Simulation summary

With LDA, we obtain for 2H-tungsten(IV) telluride (-0.8% uniaxial deformation along [0001]) an energy relative to the unstrained cell of 0.257 meV/atom and a uniaxial stress, positive in tension of -0.423 GPa.
With WC, we obtain for MgCd5S6 (Cm) (-2.4% biaxial strain parallel to (010)) an energy relative to the unstrained cell of 7.436 meV/atom and a mean in-plane stress, positive in tension of -1.977 GPa.
With rVV10, we obtain for Cu2SnCl6 (R3) (+3% biaxial strain parallel to (0001)) an energy relative to the unstrained cell of 6.971 meV/atom and a mean in-plane stress, positive in tension of 1.486 GPa.
Calculations on Cs3RbTe2 (P-4m2) (-1.5% biaxial strain parallel to (001)) with r2SCAN yield an energy relative to the unstrained cell of 1.487 meV/atom and a mean in-plane stress, positive in tension of -0.274 GPa.
With PET-OMAD-S (machine-learned potential), we obtain for Ir2SbAsSe2 (P21) (-2.25% uniaxial deformation along [001]) an energy relative to the unstrained cell of 7.811 meV/atom and a uniaxial stress, positive in tension of -6.027 GPa.
Calculations on BeZn4Se3Te2 (Imm2) (-1.5% uniaxial deformation along [010]) with PET-OMat-S (machine-learned potential) yield an energy relative to the unstrained cell of 1.301 meV/atom and a uniaxial stress, positive in tension of -1.151 GPa.
With BEEF-vdW, we obtain for CdHg3O4 (Pm) (+2% biaxial strain parallel to (010)) an energy relative to the unstrained cell of 3.789 meV/atom and a mean in-plane stress, positive in tension of 1.727 GPa.
Calculations on Sc2InAlN4 (Pm) (+2% uniaxial deformation along [010]) with MACE-MPA-0 (machine-learned potential) yield an energy relative to the unstrained cell of 2.206 meV/atom and a uniaxial stress, positive in tension of 2.560 GPa.
With LDA, we obtain for LiNbO3-type zinc metatitanate (+3% biaxial strain parallel to (0001)) an energy relative to the unstrained cell of 21.08 meV/atom and a mean in-plane stress, positive in tension of 11.42 GPa.
With SevenNet-0+D3(BJ) (machine-learned potential), we obtain for In2Ga2S3Se (Cm) (+1% biaxial strain in the (100) plane) an energy relative to the unstrained cell of 1.542 meV/atom and a mean in-plane stress, positive in tension of 0.984 GPa.
Calculations on CdCN2 (I-42d) (+1.5% biaxial strain in the (100) plane) with r2SCAN yield an energy relative to the unstrained cell of 1.364 meV/atom and a mean in-plane stress, positive in tension of 0.905 GPa.
With r2SCAN+D3(BJ), we obtain for As4S3O (P1) (+3% biaxial strain parallel to (001)) an energy relative to the unstrained cell of 9.810 meV/atom and a mean in-plane stress, positive in tension of 2.255 GPa.
Calculations on B4P2AsSb (P-4m2) (-1.5% uniaxial deformation along [001]) with GFN1-xTB (tight binding) yield an energy relative to the unstrained cell of 2.085 meV/atom and a uniaxial stress, positive in tension of -3.324 GPa.
Calculations on Pb3Sn2Se4Te (R3m) (under +6.75% shear between [0001] and [1-100]) with HSE06 (remark: doubtful: the cells may differ in a second way, such as a distortion that only some of them made, so their differences needn't come from the stated change) yield an energy relative to the unstrained cell of 13.91 meV/atom and a shear stress of 2.511 GPa.
Calculations on H4PbNCl3 (R3) (under +1.12% shear between [1-100] and [0001]) with CHGNet 0.3.0+D3(BJ) (machine-learned potential) yield an energy relative to the unstrained cell of 0.049 meV/atom and a shear stress of 0.067 GPa.
Calculations on YCuSnSe2S (Cc) ((100) in-plane biaxial strain of +2.4%, no out-of-plane cell relaxation) with r2SCAN yield an energy relative to the unstrained cell of 8.064 meV/atom and a mean in-plane stress, positive in tension of 2.111 GPa.
Calculations on zinc-blende AlP (F-43m) (+3% biaxial strain in the (111) plane, other dimensions held) with optPBE-vdW yield an energy relative to the unstrained cell of 22.39 meV/atom and a mean in-plane stress, positive in tension of 5.394 GPa.
With LAK, we obtain for GaAl3N4 (P-43m) (-0.75% biaxial strain in the (001) plane) an energy relative to the unstrained cell of 1.268 meV/atom and a mean in-plane stress, positive in tension of -2.373 GPa.
With rigid-ion Morse (force field), we obtain for Zn2SnSiO6 (R3) (+2.4% biaxial strain parallel to (11-20)) an energy relative to the unstrained cell of 12.12 meV/atom and a mean in-plane stress, positive in tension of 7.683 GPa.
Calculations on ZrTiSnSe6 (P3m1) (+0.5% uniaxial deformation along [0001]) with r2SCAN+D3(BJ) yield an energy relative to the unstrained cell of 0.060 meV/atom and a uniaxial stress, positive in tension of 0.165 GPa.
Calculations on CaZn2P2 (P-3m1) (-3% biaxial strain parallel to (0001)) with PBEsol yield an energy relative to the unstrained cell of 21.23 meV/atom and a mean in-plane stress, positive in tension of -6.282 GPa.
With LDA, we obtain for Ag2Au (I4/mmm) (+3% biaxial strain parallel to (001)) (remark: doubtful) an energy relative to the unstrained cell of 3.927 meV/atom.
With r2SCAN, we obtain for rock-salt indium mononitride (-0.5% uniaxial deformation along [111]) an energy relative to the unstrained cell of 0.321 meV/atom and a uniaxial stress, positive in tension of -1.632 GPa.
With r2SCAN, we obtain for NaBi2TaO6 (R3) (-1.5% biaxial strain parallel to (10-10)) an energy relative to the unstrained cell of 1.481 meV/atom and a mean in-plane stress, positive in tension of -1.145 GPa.